{"formula": "CaRuRh2Ga4", "sg": "R-3m", "xc": "DFT (r2SCAN)", "occupation n_4d per Ru atom": 7.6, "ruthenium 4d band centre (filled states only, Fermi level at zero) [eV]": -2.24, "occupation n_4d per Rh atom": 8.4, "rhodium 4d band centre (filled states only, Fermi level at zero) [eV]": -2.45, "occupation n_4s per Ga atom": 1.1, "gallium 4s band centre (filled states only, Fermi level at zero) [eV]": -6.80}
{"formula": "La4ZrSn3", "sg": "I4/mcm", "xc": "DFT (r2SCAN)", "unsigned on-site spin magnetic moment (Zr, w/ SOC) [μB]": 0.66, "total spin moment (SOC included) [μB per formula unit]": 2.16}
{"formula": "Mn3Pd12Si", "sg": "P4/mmm", "xc": "DFT (r2SCAN)", "N(EF) [per eV per atom]": 0.77}
{"formula": "Ca3YB24", "sg": "Cmmm", "xc": "DFT (r2SCAN)", "Ca-3d N(EF) per eV per Ca atom": 0.10, "Y-4d N(EF) per eV per Y atom": 0.38, "B-2p N(EF) per eV per B atom": 0.030}
{"formula": "C2H5BrN6PbS", "sg": "P21/c", "xc": "r2SCAN shifted to the HSE06 gap with spin–orbit coupling", "n(589 nm) at 17° from c": 2.03, "refractive index at 589 nm for light polarized along b": 2.10, "refractive index at 589 nm in a direction 33° from the a axis": 2.12}
{"formula": "La2PdAl6Si4", "sg": "R-3m", "xc": "DFT (r2SCAN)", "position of the reflectivity dip [nm]": 500, "reflectivity at the bottom of the spectral dip [%]": 46}
{"formula": "calcium-ferrite-type CaGa2O4", "sg": "Pnma", "xc": "r2SCAN with spin–orbit coupling", "spin splitting of the valence band [meV]": 0.00, "valence-band spin-splitting coefficient α [eV Å]": 0.00, "conduction band spin-splitting energy [meV]": 0.00, "k-linear conduction-band spin-splitting coefficient [eV Å]": 0.00}
{"formula": "SrLaPd2Sb2", "sg": "P-3m1", "xc": "r2SCAN+rVV10", "K0 [GPa]": 73}
{"formula": "Ba8GaSn2", "sg": "C2/m", "xc": "DFT (r2SCAN)", "remark": "metallic, and in good metals electrons carry most of the heat", "K/μ": 1.65, "longitudinal speed of sound [km s⁻¹]": 2.52, "S-wave velocity VS [km s⁻¹]": 1.46, "Debye sound velocity vD [km s⁻¹]": 1.62, "characteristic Debye temperature Θ [K]": 135, "amorphous limit of the lattice thermal conductivity [W/m-K]": 0.24}
{"formula": "EuGdAl3O7", "sg": "P21", "xc": "r2SCAN shifted to the HSE06 gap", "refractive index na at 589 nm": 1.93, "refractive index at 589 nm for light polarized along b": 2.05, "real part of the refractive index for E ∥ c at 589 nm": 2.18}
{"formula": "Ca2TaVO6", "sg": "P-1", "xc": "r2SCAN+U shifted to the HSE06 gap", "static index of refraction (electronic only)": 2.08, "optical dielectric constant": 4.34, "589 nm refractive index": 2.14, "birefringence in the long-wavelength limit": 0.043, "double refraction for 589 nm light": 0.051, "optical absorption edge at 1 μm⁻¹ (direct transitions only) [eV]": 4.21}
{"formula": "Sc5VN6", "sg": "C2/m", "xc": "DFT (r2SCAN)", "magnetic moment [μ_B/atom]": 0.00}
{"formula": "CaAsO3", "sg": "P1", "xc": "DFT (r2SCAN)", "V/N [Å³ per atom]": 14.4}
{"formula": "YRu2Zn2B", "sg": "P4/mmm", "xc": "DFT (r2SCAN)", "occupation n_4d per Y atom": 2.1, "yttrium 4d band centre (filled states only, Fermi level at zero) [eV]": -2.44, "occupation n_4d per Ru atom": 7.6, "ruthenium 4d band centre (filled states only, Fermi level at zero) [eV]": -2.30, "occupation n_3d per Zn atom": 9.9, "zinc 3d band centre (filled states only, Fermi level at zero) [eV]": -7.06}
{"formula": "MnAuAl2", "sg": "P4/mmm", "xc": "DFT (r2SCAN)", "occupation n_3d per Mn atom": 5.8, "manganese 3d band centre (filled states only, Fermi level at zero) [eV]": -2.79, "occupation n_5d per Au atom": 9.5, "gold 5d band centre (filled states only, Fermi level at zero) [eV]": -6.16, "occupation n_3p per Al atom": 2.5, "aluminum 3p band centre (filled states only, Fermi level at zero) [eV]": -4.39}
{"formula": "K3GdAt6", "sg": "C2", "xc": "r2SCAN+rVV10", "magnetic moment at the Gd site [μB]": 7.03}
{"formula": "RbLaTiS4", "sg": "P21/m", "xc": "r2SCAN+rVV10", "average Rb Bader charge [e]": 0.84, "average La Bader charge [e]": 1.94, "average Ti Bader charge [e]": 1.77, "average S Bader charge [e]": -1.14}
{"formula": "C4H4ClNOS", "sg": "P21/c", "xc": "r2SCAN+rVV10", "average C Bader charge [e]": 0.40, "average H Bader charge [e]": 0.10, "average O Bader charge [e]": -1.25, "average N Bader charge [e]": -1.32, "average S Bader charge [e]": 0.70, "average Cl Bader charge [e]": -0.14}
{"formula": "NiIr3", "sg": "I4/mmm", "xc": "DFT (r2SCAN)", "CIELAB lightness L*": 89, "CIELAB a*": 1, "yellowness (b*)": 0.00, "CIELAB chroma C*": 1}
{"formula": "Sr3Ga2O6", "sg": "I4/mmm", "xc": "r2SCAN shifted to the HSE06 gap", "optical absorption edge at 1 μm⁻¹ (direct transitions only) [eV]": 3.58, "calculated absorption edge offset above Eg [eV]": 0.72, "optical absorption edge at 10 μm⁻¹ (direct transitions only) [eV]": 5.25, "direct optical absorption coefficient α at λ = 589 nm [per μm]": 0.00, "ideal PCE at 0.5 μm absorber thickness (direct transitions only) [%]": 0.7}
{"formula": "Ga3Sn", "sg": "I4/mmm", "xc": "DFT (r2SCAN)", "occupation n_5p per Sn atom": 2.2, "tin 5p band centre (filled states only, Fermi level at zero) [eV]": -3.83}
{"formula": "Ba3Ga2SnO8", "sg": "P-3m1", "xc": "DFT (r2SCAN)", "elastic tensor component C11 [GPa]": 192, "elastic tensor component C12 [GPa]": 63.6, "elastic tensor component C13 [GPa]": 50.0, "elastic tensor component C33 [GPa]": 240, "elastic tensor component C44 [GPa]": 39.1, "elastic tensor component C14 [GPa]": -5.2}
{"formula": "K2Ga2Se3", "sg": "C2/m", "xc": "r2SCAN+rVV10", "E_hull [meV/atom]": 0.0, "cohesive energy [eV/atom]": 3.37, "density [g/cm^3]": 3.92}
{"formula": "Ag5Bi2Br12", "sg": "P-1", "xc": "r2SCAN+rVV10", "formation energy from the elements [eV/atom]": -0.56}
{"formula": "AgSbSe2F6", "sg": "C2/c", "xc": "DFT (r2SCAN)", "band gap pressure coefficient [meV/GPa]": -105, "calculated band gap volume deformation potential [eV]": 1.62, "calculated logarithmic volume derivative of the minimum direct bandgap [eV]": 1.63, "K [GPa]": 15.4}
{"formula": "K4CuP2S8", "sg": "P-1", "xc": "r2SCAN+rVV10 shifted to the HSE06 gap", "static index of refraction (electronic only)": 2.04, "optical dielectric constant": 4.18, "589 nm refractive index": 2.03, "birefringence in the long-wavelength limit": 0.177, "double refraction for 589 nm light": 0.402, "optical absorption edge at 1 μm⁻¹ (direct transitions only) [eV]": 1.96}
{"formula": "NiPd2Cu", "sg": "Fm-3m", "xc": "DFT (r2SCAN)", "N(EF) [per eV per atom]": 0.91}
{"formula": "MnFe3Nb8O24", "sg": "P1", "xc": "r2SCAN+U", "V/N [Å³ per atom]": 11.6}
{"formula": "Fe2Pd5", "sg": "C2/c", "xc": "DFT (r2SCAN)", "V/N [Å³ per atom]": 14.4}
{"formula": "silicon diselenide", "sg": "I4/mcm", "xc": "r2SCAN with spin–orbit coupling", "spin splitting of the valence band [meV]": 0.00, "valence-band spin-splitting coefficient α [eV Å]": 0.00, "conduction band spin-splitting energy [meV]": 0.00, "k-linear conduction-band spin-splitting coefficient [eV Å]": 0.00}
{"formula": "Pd2MnSn", "sg": "Fm-3m", "xc": "DFT (r2SCAN)", "average QTAIM atomic volume of Pd [Å³]": 18.2, "average QTAIM atomic volume of Mn [Å³]": 11.6, "average QTAIM atomic volume of Sn [Å³]": 17.2}
{"formula": "LaGaSe2", "sg": "C2", "xc": "r2SCAN with spin–orbit coupling", "spin splitting of the valence band [meV]": 19, "conduction band spin-splitting energy [meV]": 0.00}